Relaxed structures from a DFT study of Al on Ge's site next to Al on Ge's site in GeO2 (P3121)

They can include metastable forms, forms that only their symmetry keeps from distorting, and reference structures, such as a clean host or a free molecule. Many lattices were held, and may come from another functional. Learned potentials proposed many of the starting structures, and made any amorphous part.

A supercell with the defect (2 Al, 40 Ge and 84 O atoms, charge -1, net moment 1 μB), relaxed in HSE06:
126
Lattice="-2.4936 4.3191 -11.3491 12.4682 -4.3191 0 -9.9746 -8.6383 0" pbc="T T T"
Ge -3.62 -6.264 -11.338
Al -3.703 2.394 -11.342
O 0.752 -4.753 -10.832
O -9.18 -4.737 -10.83
O -4.238 -4.717 -10.833
O -6.729 -0.408 -10.822
O -1.715 -0.413 -10.811
O 3.229 -0.418 -10.832
O 8.213 -0.376 -10.83
O 1.258 -7.352 -9.974
O -6.257 -3.013 -9.979
O -1.264 -3.028 -9.982
O 3.716 -3.012 -9.986
O -3.677 1.345 -9.981
O -3.778 -7.295 -9.946
O 1.289 1.345 -9.913
Ge -10.176 -4.335 -9.465
Ge -5.229 -4.314 -9.459
Ge -0.239 -4.327 -9.463
Ge 4.745 -4.305 -9.455
Ge -2.741 0.026 -9.461
Ge 7.242 0.018 -9.484
Ge 2.271 0.002 -9.438
O -1.212 2.985 -8.958
O -6.248 -5.615 -8.925
O -1.258 -5.63 -8.935
O 3.721 -5.61 -8.936
O -3.749 -1.304 -8.95
O 1.239 -1.296 -8.918
O 6.189 -1.267 -8.935
O -1.786 -8.222 -8.063
O -9.205 -3.905 -8.082
O -4.242 -3.897 -8.084
O 0.764 -3.912 -8.1
O 5.728 -3.879 -8.082
O -1.732 0.389 -8.073
O 3.284 0.399 -8.074
Ge -6.103 -6.688 -7.56
Ge -1.134 -6.699 -7.563
Ge 3.861 -6.679 -7.567
Ge -3.611 -2.359 -7.576
Ge 1.367 -2.376 -7.557
Ge 6.343 -2.333 -7.573
Ge -1.113 1.929 -7.574
O 0.51 -6.954 -7.056
O -6.962 -2.575 -7.055
O -1.976 -2.607 -7.052
O -4.465 -6.911 -7.034
O 3.007 -2.614 -7.033
O 7.978 -2.589 -7.046
O 0.519 1.692 -7.026
O 0.515 -10.347 -6.219
O -6.966 -6.037 -6.193
O -1.974 -6.028 -6.19
O 2.997 -6.041 -6.196
O -4.467 -1.707 -6.201
O 0.511 -1.741 -6.181
O 5.491 -1.702 -6.186
Ge -8.601 -6.285 -5.659
Ge -3.61 -6.265 -5.661
Ge 1.351 -6.281 -5.685
Ge 6.362 -6.256 -5.678
Ge -1.129 -1.982 -5.659
Ge 3.851 -1.941 -5.662
Ge 8.853 -1.946 -5.686
O 3.242 -9.059 -5.161
O 0.695 -4.758 -5.197
O 5.739 -4.723 -5.151
O -1.726 -9.048 -5.145
O -4.235 -4.73 -5.147
O -1.738 -0.436 -5.148
O 3.209 -0.416 -5.147
O -8.74 -7.323 -4.274
O -3.756 -7.345 -4.3
O 1.229 -7.345 -4.308
O -1.296 -3.068 -4.317
O -6.263 -3.018 -4.322
O 3.729 -3.011 -4.289
O 8.721 -3.018 -4.32
Ge -2.729 -8.645 -3.777
Ge 2.251 -8.648 -3.788
Ge -0.245 -4.351 -3.77
Ge -5.235 -4.31 -3.781
Ge 4.753 -4.313 -3.771
Ge 9.726 -4.333 -3.787
Ge 2.215 -0.031 -3.752
O 1.231 -9.949 -3.261
O -1.292 -5.668 -3.291
O -6.261 -5.615 -3.272
O 3.731 -5.624 -3.266
O 8.676 -5.618 -3.281
O 6.226 -1.317 -3.266
O 1.227 -1.309 -3.2
O 0.774 -3.985 -2.451
O -6.706 -8.226 -2.426
O -1.754 -8.239 -2.392
O 3.243 -8.23 -2.419
O -4.267 -3.895 -2.403
O 5.759 -3.911 -2.407
O 10.709 -3.904 -2.415
Al 1.462 -2.492 -1.964
Ge 1.355 -11.015 -1.884
Ge -6.114 -6.688 -1.906
Ge -1.133 -6.691 -1.895
Ge 3.854 -6.69 -1.894
Ge -3.597 -2.364 -1.901
Ge 6.367 -2.369 -1.881
O 2.994 -11.264 -1.362
O -4.471 -6.903 -1.378
O 0.502 -6.94 -1.362
O 5.491 -6.93 -1.376
O -1.987 -2.565 -1.389
O 8.013 -2.599 -1.374
O 3.029 -2.681 -1.297
O 0.504 -1.723 -0.6
O -4.435 -10.351 -0.5
O 0.51 -10.334 -0.52
O 3.005 -6.061 -0.513
O -6.971 -6.039 -0.532
O -1.979 -6.037 -0.517
O 7.979 -6.023 -0.543
Ge 3.863 -10.61 0
Ge -3.62 -6.262 0
Ge 1.359 -6.269 -0.001
Ge 6.354 -6.267 -0.014
Ge 3.886 -1.976 -0.001
